rhombohedral TaNbCN (11$\bar{2}$0) in R$\bar{3}$m, 6.3 Å film / DFT (r2SCAN) / WF 3.75 eV
AgCd, thin film exposing the (11$\bar{2}$0) face, about 8 Å thick / DFT (PBEsol) / WF 4.19 eV
CuAl2-type Ta$_{2}$Ni (101), 7.7 Å film / DFT (PBE) / WF 4.29 eV
orthorhombic NbPt$_{2}$ (001) in Immm, 12.7 Å film / DFT (PBEsol) / WF 5.34 eV
trigonal NiAuSn$_{2}$ (11$\bar{2}$0) in P$\bar{3}$m1, 6.3 Å film / DFT (PBE) / WF 4.27 eV
MoS2, Re substituting for Mo in a sheet, 14.3% Re / TPSS / WF 4.01 eV
CoSBr in Pmmn, sheet, 1 layer / DFT (PBE) / WF 5.83 eV
trigonal VPBr in P3m1, free-standing 2D crystal, 1 layer / DFT (LDA) (remark: doubtful) / WF 5.22 eV
CuPt-type GaAs$_{0.5}$Sb$_{0.5}$ (11$\bar{2}$0), 6.3 Å film / DFT (PBEsol) / WF 4.80 eV
trigonal LaScTe$_{3}$ in P3m1, free-standing 2D crystal, 3 layers / DFT (LDA) (remark: doubtful) / WF 4.49 eV
orthorhombic NiCuAl (100) in Imm2, 6.8 Å film / DFT (PBE) / WF 4.33 eV
tetragonal SrLaCuO$_{4}$ (100) in I4mm, 9.5 Å film / vdW-DF-cx / WF 3.93 eV
rhombohedral Ni$_{3}$S$_{2}$ (10$\bar{1}$1) in R32, 12.2 Å film / DFT (PBE) / WF 4.63 eV
hexagonal TiCoSi (10$\bar{1}$0) in P$\bar{6}$2m, 5.2 Å film / DFT (PBEsol) / WF 3.81 eV
TaNbAsP in Imm2, (010) surface, 5.1 Å film / PW91 / WF 4.49 eV
hexagonal MoP (11$\bar{2}$0) in P$\bar{6}$m2, 8.1 Å film / r2SCAN+SOC / WF 4.57 eV